First-principles data

Formula, Symmetry, System, Method, Remark, Result
gaseous MoMe5⁺, -, "rearranged, cation of: pentamethylmolybdenum", ωB97M-V//ωB97X-D3(BJ), -, spin multiplicity of the ground state 3
a-SiO2 with an OH site density of 4.1 sites/nm², -, "reaction O-H* + Hf(NEtMe)4 → O-Hf(NEtMe)3* + HNEtMe (Hf(NEtMe)4 = tetrakis(ethylmethylamido)hafnium) at a full inhibitor layer of butylphosphonic acid (bound by BuPO3H2 + OH* → PC4H10O3* + H2O; 3.4 per nm²), 1.45 nm² supercell", HSE06-D3(BJ)//r2SCAN+rVV10, "not checked against measurements; from a constrained structure, not a true saddle; one patch of a glass that a learned potential made; the slab has a lower form", energy of the transition state with respect to the separated reactants 4.80 eV; surface reaction barrier starting from the adsorbed state 5.81 eV
bond scission of adsorbed Al(C2H5)2I that gives Al(C2H5)I* and C2H5* on the Al-terminated (110) surface of Al3Ta, -, -, harmonic transition-state theory on r2SCAN+rVV10//rev-vdW-DF2, the same calculation in rev-vdW-DF2 missed its lab check on barriers; no saddle was found on the path, "decadic logarithm of the forward rate coefficient in s⁻¹ at 200 °C 10.6; decadic logarithm of the forward rate coefficient in s⁻¹ at 300 °C 11.3; decadic logarithm of the forward rate coefficient in s⁻¹ at 400 °C 11.8; common logarithm of the rate constant of the back reaction in s⁻¹ per site, at 300 °C and unit coverages 13.1; log10 γ at 300 °C, γ = reaction probability per gas-surface collision 0.0"
H-covered Si(111), -, "reaction H(g) + H* → H2(g) (abstraction by a radical) at a surface Si atom, 1.15 nm² surface cell", HSE06-D3(BJ)//r2SCAN+rVV10 with a ωB97M-V cluster correction, not checked against measurements, "net reaction energy including product desorption, from separated reactants to separated products -1.07 eV; energy change from separated reactants to products still adsorbed on the surface -1.10 eV; desorption energy of the volatile product 0.03 eV"
CHC(O)CC(C)O adsorbed on Mo(321), -, -, r2SCAN+rVV10//rev-vdW-DF2, the same calculation in rev-vdW-DF2 missed its lab check, "formation energy relative to CH4(g), H2O(g) and H2(g) 4.08 eV"
a-GaZnO (Ga:Zn = 1:1), -, "O atom (bonded to 3 Zn; 2.93 Å from the defect) at an O vacancy holding one H (charge +1; as H on metal; the missing O was bonded to 1 Ga and 3 Zn; nearest metals Zn at 1.7 Å, Zn at 1.8 Å, Zn at 2.6 Å, Ga at 3.2 Å and Ga at 3.2 Å)", LAK on r2SCAN geometries, such values missed their lab check; a learned potential made the glass; includes a lasting rearrangement of the glass, C_Q(¹⁷O) 4.12 MHz
the reaction CH2NC* → CHNC* + H* on Ni-terminated δ-Ni2Si(100) (axes b < a < c), -, -, harmonic transition-state theory on r2SCAN+rVV10//rev-vdW-DF2, the same calculation in rev-vdW-DF2 missed its lab check on barriers, "decadic logarithm of the forward rate coefficient in s⁻¹ at 200 °C 5.1; decadic logarithm of the forward rate coefficient in s⁻¹ at 300 °C 6.4; decadic logarithm of the forward rate coefficient in s⁻¹ at 400 °C 7.3; common logarithm of the rate constant of the back reaction in s⁻¹ per site, at 300 °C and unit coverages 10.4"
amorphous In-Ga oxide (In:Ga = 1:1), -, "O atom (bonded to 4 In; 2.67 Å from the defect) at an O vacancy (charge 0; the missing O was bonded to 3 In; nearest metals In at 1.8 Å, In at 2.0 Å, In at 2.0 Å, Ga at 3.2 Å and In at 3.6 Å)", LAK on r2SCAN geometries, such values missed their lab check; a learned potential made the glass, C_Q(¹⁷O) 2.07 MHz
Si–N bond-breaking reaction of Si(NH2)3-NHSiH3 (a cluster representing silicon nitride) with HF and HCl in water, -, "associative mechanism, 3 additional explicit waters, preformed etchant complex at 1 mol/L", r2SCAN-D4/SMD//B3LYP-D4, this method missed its lab check, "Int3 adduct free energy vs. free reactants (25 °C) -151.5 kJ mol⁻¹; ΔG(isolated reactants → H-transfer TS4) at 25 °C -118.8 kJ mol⁻¹; Gibbs free energy of the fourth intermediate (adduct) relative to the separated reactants at 25 °C -120.2 kJ mol⁻¹; Gibbs free energy of TS5 (H transfer) relative to the separated reactants at 25 °C -119.8 kJ mol⁻¹; G(fifth intermediate, adduct) − G(separated reactants) at 25 °C -123.8 kJ mol⁻¹; free-energy change at 25 °C on going from the separated reactants to the sixth transition state (cleavage of the Si-N bond) -97.2 kJ mol⁻¹"
molecular O2 at an interstitial site in a-InGaZnO4 with a reduced density of 4.75 g/cm³, -, "site next to a void, relaxing at q = 0 to triplet O2 with no O–metal bonds, Fermi level at the CBM, referenced to gas-phase O2", HISS, "a learned potential made the glass; not checked against measurements, and a related check on crystals missed; without dispersion; one site in one model", energy required to form the defect in charge state 0 -0.02 eV; energy required to form the defect in charge state -1 -0.82 eV
reaction IrO(OH)2(g) + e⁻ → IrO(OH)(g) + OH⁺(g) + 2e⁻, -, -, ωB97M-V//ωB97X-D3(BJ), not checked against measurements, minimum energy thermochemically required for the reaction at 0 K 15.93 eV
gas-phase reaction Mo((CH3)3CN)2Cl2 → Mo(CH3C(CH3)N)((CH3)3CN)Cl2 + CH3, -, -, CCSD(T)//PBE0-D3(BJ), not checked against measurements, "heat of reaction, ΔH, at 298 K 274.4 kJ mol⁻¹"
"fluorinated α-Al2O3(0001), with 15.3 bridging F per nm²", -, "recoil ejection of F from the surface, F knocked outward at 0° to the surface normal, no atom higher, 2 F-Al bonds to the substrate, 1.37 nm² supercell at 0 K", r2SCAN molecular dynamics, not checked against measurements, threshold recoil energy E_th 9.23 eV; threshold recoil energy divided by the unrelaxed removal energy 1.18
amorphous 4:1:1 indium-gallium-zinc oxide, -, "O atom (bonded to 3 In; 2.52 Å from the defect) at an O vacancy holding one H (charge -1; as H on metal; the missing O was bonded to 4 In; nearest metals In at 1.8 Å, In at 2.0 Å, In at 2.6 Å, In at 2.8 Å and In at 3.4 Å)", LAK on r2SCAN geometries, "such values missed their lab check; a learned potential made the glass; it may ionize in a larger cell; metals trap two of the electrons, and in HSE06 such forms are almost never as stable as charge +1", C_Q(¹⁷O) 4.38 MHz
4H-SiC, P63mc, "Mg on Si's site next to interstitial H, 4H polytype, charge 0, spin 1/2, on the quasi-cubic site of Si, about C1 symmetry, nucleus: Mg with 1 H at 1.75 Å and 5 C at 2.00 to 2.60 Å, part of the defect, 2.07 Å from the atom with the most spin", r2SCAN on HSE06 geometries, -, Voronoi spin population of the atom 0.046 electrons
an adlayer of (CH3)3CN on Si-terminated NbSi2(10-12), -, 1.53 nm² cell, rev-vdW-DF2, "the surface itself rearranges; at best metastable in rev-vdW-DF2; may be far too high, as forms that rebuild the surface were set aside", work function at an adsorbate density of 5.2 nm⁻² 3.58 eV; mean atoms-in-molecules (Bader) net charge per adsorbate at 5.2 per square nanometre -1.30 e
pristine TiN(100), -, "H2O adsorbed on a full inhibitor layer of pyridine (bound by pyridine → C5H4N* + ½ H2; 4.5 per nm²), 1.78 nm² supercell", r2SCAN+rVV10, this method missed its lab check on layers' densities and losses, molecular adsorption energy (negative if bound) -1.00 eV
LaNi2Si, R-3m, r2SCAN structure, r2SCAN+SOC + Boltzmann transport with a constant mean free path, the same calculation in r2SCAN missed its lab check; so anisotropic that a polycrystal's value can lie far from the mean, "low-field ordinary Hall constant at 295 K for a field applied along the a direction (positive if hole-like) 2.37 ×10⁻¹⁰ m³/C; 295 K low-field ordinary Hall coefficient (B along c, electrons negative, holes positive) 3.24 ×10⁻¹⁰ m³/C; directional mean of the ordinary Hall coefficient for ω_cτ ≪ 1 at 295 K (R_H < 0 for electrons) 2.66 ×10⁻¹⁰ m³/C"
the Σ9 (11 11 -1)/(-1-11)[1-10] asymmetric tilt grain boundary in fcc Cu, -, -, GGA-PBEsol, not checked against measurements, "work of separation, W_sep 2.69 J/m2"
cubic diindium trioxide, -, interstitial Ti atom, r2SCAN with HSE06 band edges, a lower state may be missing; a further charge may be stable, most positive thermodynamically stable charge state 4 e; lowest thermodynamically stable charge state 2 e
bulk diffusion of H in fcc Ag, -, -, r²SCAN, this method missed its lab check, "diffusion activation energy Q, including any defect formation 0.18 eV"
OsAl, Pm-3m, Os on Al's site paired with one Al vacancy, GGA-PBEsol, the same calculation in r2SCAN missed its lab check on diffusion in compounds; its lowest form is Os vacancy plus 2 × Os on Al's site, "defect formation energy (effective), E_f^eff, for the on-stoichiometry crystal at 300 °C 2.21 eV"
gas-phase dissociative electron attachment e⁻ + InH(NMe3) → In(NMe3) + H⁻, -, -, CCSD(T)//ωB97X-D3(BJ), not checked against measurements, minimum energy thermochemically required for the reaction at 0 K 1.90 eV
substitutional C at the N site in a freestanding β-ZrNCl monolayer, -, -, HSE, "such sites, shapes and spins missed their lab check", "total spin magnetisation (q = 0) 1 Bohr magnetons; nearest-neighbor distance of the C atom (to Zr) in the 0 charge state 2.18 Å; C Bader charge, charge state 0 -1.54 e; total spin magnetisation (q = -1) 0.0 Bohr magnetons; nearest-neighbor distance of the C atom (to Zr) in the -1 charge state 2.13 Å; C Bader charge, charge state -1 -1.82 e"